Computed values

Task: estimate the r2SCAN+rVV10 result for the band of the O-H stretch of weakly hydrogen-bonded OH bonded to Si (the higher in wavenumber of 2 such; one mode per cell) at the reacting site after the step Hf-O-H* + ZrCl4 → Hf-O-ZrCl3* + HCl (earlier: HfCl4 binds at O-H and loses Cl as HCl, then H2O replaces the grafted group's Cl with OH, releasing HCl (three times)) on SiO₂(101) (α-cristobalite, 4.9 single silanols/nm²) (1.6 nm² cell) (remark: such values missed their lab check in r2SCAN+rVV10; the product may have lower forms).
Answer: harmonic vibrational wavenumber ν̃ 3694 cm-1 and harmonic band position after H → D exchange 2690 cm-1

Task: estimate the r2SCAN+rVV10 result for the band of the bend of SiH bonded to three Si (2 modes per cell) at the reacting site before the step Si-H* + HfCl4 → Si-HfCl3* + HCl on fully H-covered Si(111) surface (one terminal H per first-layer Si) (1.2 nm² cell).
Answer: harmonic freq. (intensity-weighted avg.) 629 cm-1 and harmonic band position after H → D exchange 469 cm-1

Q: What does rev-vdW-DF2 give for the band of the antisymmetric Hf-O stretch of O bonded to three Hf (mixed with the antisymmetric Hf-O stretch of O bonded to two Hf; skeletal bend at Hf bonded to seven O; one mode per cell) at the reacting site before the step (O)2HfCl2* + H2O → (O)2HfCl(OH)* + HCl (earlier: HfCl4 binds at O-H and loses Cl as HCl, then the grafted group loses Cl as HCl to another O-H) on hydroxylated monoclinic HfO2(-111), with 2.3 terminal OH and 2.3 bridging OH per nm² (1.3 nm² cell) (remark: such values missed their lab check in r2SCAN+rVV10; less sure, as it couples to atoms that were held)?
A: The harmonic vibrational wavenumber ν̃ is 605 cm-1.

Q: What does r2SCAN give for the Mg_Si–Hf_Si center in beta-Si₃N₄ (charge 0, C1 symmetry, local vibrational mode: the 2nd highest of 4, mostly of atoms other than the defect's Mg) (remark: may lie within the host's longitudinal optical band)?
A: The ω_harm is 1171 cm-1 and the harmonic vibrational frequency with one ¹⁴N atom 1.92 Å from the defect's Mg replaced by ¹⁵N is 1154 cm-1.